1. Cs2ThBr3Cl2I (Fmm2, #42): MACE-MPA-0 (machine-learned potential) (remark: doubtful: the cell and its end members may not have kept one structure) mixing enthalpy with respect to I4mm Cs2ThBr5I and I4mm Cs2ThCl5I -0.479 meV per atom